Calculated properties

compound; symmetry; theory; E_form [eV atom⁻¹]
Ti2Si; P63/mmc; PBEsol; -0.7